Within r²SCAN, hexagonal neodymium rhodium silicide Nd2RhSi3 in P6/mmm, hexagonal is found to have a mean Bader charge (Nd) of 1.57 e, a mean Bader charge (Rh) of -1.37 e and a mean Bader charge (Si) of -0.59 e.
Within r²SCAN, monoclinic lanthanum nickel germanide La2NiGe2 in C2/m, monoclinic is found to have a mean Bader charge (La) of 1.33 e, a mean Bader charge (Ni) of -0.60 e and a mean Bader charge (Ge) of -1.03 e.